Computed values

formula; case; functional; remark; result
Si–Si bond scission by OH⁻ in water for the silicon model cluster SiF3–SiH(SiH3)2; 1 M etchant, 3 more waters treated explicitly, associative channel; ωB97M-V/SMD//B3LYP-D4; "this method missed its lab check; no saddle was found, so a constrained structure stands in for it"; electronic energy of TS1 (Si–O bond formation and H transfer) relative to the separated reactants -31.3 kJ/mol
Si-Cl cleavage reaction between the HF2⁻ anion and halogen-etched silicon in aqueous media (cluster model: Si(SiH3)3-Cl); 1 M etchant, 4 more waters treated explicitly, associative channel; ωB97M-V/SMD//B3LYP-D4; "this method missed its lab check; no saddle was found, so a constrained structure stands in for it"; "electronic energy of the Si–F bond-forming first transition state with respect to the separated reactants -37.5 kJ/mol; electronic energy of the second saddle point (Si-Cl breaking) relative to the separated-reactant asymptote -73.7 kJ/mol"